Calculated properties

1. Cs8(N3)7(OH) (Pmm2), (110) surface: r2SCAN meta-GGA surface energy 0.14 J/m²
2. Ag5CuV2O8 (P1), (11-1) surface: r2SCAN meta-GGA (remark: may be polar) surface energy 0.50 J/m²
3. K₁₆Hg₅Te₈(101) surface (P4/mmm, #123): r²SCAN+rVV10 surface energy 0.31 J/m²
4. ZrSb2 (I4/mcm), (110) surface: r2SCAN meta-GGA surface energy 1.00 J/m²
5. Ta3VP4 (Pmm2), (102) surface: r2SCAN meta-GGA surface energy 2.40 J/m²
6. Cr₂Si(321) surface (I4/mcm, #140): r2SCAN meta-GGA surface energy 1.90 J/m²
7. SrCa₂AlO₄F(111) surface (I4/mcm, #140): r2SCAN meta-GGA surface energy 1.27 J/m²
8. Zn₂Ti₃O₈(11̄1) surface (P1̄, #2): r2SCAN meta-GGA surface energy 1.07 J/m²
9. KBiTe₂(101̄4) surface (R3̄m, #166): r²SCAN+rVV10 surface energy 0.30 J/m²
10. NbGa₂Al(110) surface (I4/mmm, #139): r2SCAN meta-GGA surface energy 1.60 J/m²
11. Hf₂TaSi₂(310) surface (P4/mbm, #127): r2SCAN meta-GGA surface energy 2.61 J/m²
12. δ′-NbN (P63/mmc), (10-11) surface: r2SCAN meta-GGA surface energy 2.40 J/m²
13. Be2TeO5 (C2/c), (100) surface: r2SCAN meta-GGA surface energy 0.88 J/m²
14. Y4Ni17Ru3 (P-62m), (11-20) surface: r2SCAN meta-GGA surface energy 2.09 J/m²
15. Na₅WSbSe₈(101̄) surface (C2, #5): r2SCAN meta-GGA surface energy 0.25 J/m²
16. Ti₅NbC₆(131) surface (C2/m, #12): r2SCAN meta-GGA surface energy 1.68 J/m²